Calculations on interstitial Ge in amorphous Ta3N5 (EF = (E_VBM + E_CBM)/2) with PBEsol on r²SCAN geometries (remark: not checked against measurements; a learned potential made the glass) yield a most stable charge state of 4 e. Calculations on one extra Ag atom in amorphous SiC:H containing 42% H (EF = (E_VBM + E_CBM)/2) with PBEsol on r²SCAN geometries (remark: not checked against measurements; the glass is a bond-switching model; no lower charge was tried) yield a most stable charge state of -1 e.